- In2Ga2P3As (Pm), neutral P_As center (next to 1 Ga and 3 In), 32-atom supercell, referenced to the pure elements: GGA-PBEsol defect formation enthalpy ΔH_f -0.15 eV
- Ti2Ag3 (P4/nmm), (100) surface, 5.0 Å film: r²SCAN+SOC (remark: doubtful) work function Φ 3.69 eV
- tetragonal SrCuO2, F_O center, 1/16 substitution: r²SCAN density of electronic states g(E) within roughly 0.4 eV on either side of the Fermi level 0.166 states/eV per atom
- Pt2Si3 (P6_3/mmc), Co_Si center (4-fold site), 1/18 substitution: HSE (remark: doubtful: it includes the strain energy of another functional's geometry) energy of substitution 1.90 eV